Simulation summary

InGaZnO4 (amorphous), O atom (neighbours Ga at 1.90 Å (which has 5 O), Zn at 1.98 Å (5 O), In at 2.10 Å (4 O); H at 2.25 Å; 2.25 Å from the defect) at an O vacancy holding two H (charge +1; as two H on metals; the missing O was bonded to 2 In, 1 Ga and 1 Zn; nearest metals In at 2.1 Å, Zn at 2.2 Å, Ga at 2.3 Å, In at 2.7 Å and Zn at 3.1 Å) by HSE06 on r²SCAN geometries (remark: a learned potential made the glass; the structure isn't a minimum in HSE06; this form is never the stable one in HSE06) => ¹⁷O a_iso -41.0 MHz, ¹⁷O hyperfine tensor eigenvalue closest to zero -22.1 MHz, ¹⁷O hyperfine coupling Ayy (intermediate-magnitude principal value) -23.0 MHz, principal ¹⁷O hyperfine coupling constant of largest magnitude -78.0 MHz
TiN(111) surface with a full O monolayer at bulk-continuation N sites, one in three O present as O-H, reaction O-H* + Hf(NO3)4 → O-Hf(NO3)3* + HNO3, 10 Pa gas pressure, 0.93 nm² cell by transition-state theory on optB88-vdW//r²SCAN+rVV10 (remark: r2SCAN+rVV10 missed its lab check on sticking probabilities; a lower path may exist) => log10 of the rate constant of the reverse reaction in s⁻¹ at 250 °C 11.2, log10 of the reaction probability per surface collision at 250 °C -0.9
interstitial F in amorphous In-Zn oxide (In:Zn = 1:3), at a site where it rests at charge -1 as a fluoride ion, with F bonded to Zn at 2.02 Å, In at 2.19 Å, Fermi level at the conduction band minimum, against ½F2 by HISS (remark: a learned potential made the glass; not checked against measurements; one site in one model) => formation energy in charge state -1 -3.48 eV
ionic dissociation of C7H6O3 in liquid H2O yielding C7H5O3⁻ + H⁺, ligand, in any protonation state: salicylate by LC-ωPBE-D3(BJ)/SMD//B3LYP-D4 with no outer waters and a literature proton hydration energy (remark: the same calculation in ωB97M-V/SMD missed its lab check; the method's mean absolute error on like measurements is 3.8 log units) => ionisation constant pKa at 25 °C 5.1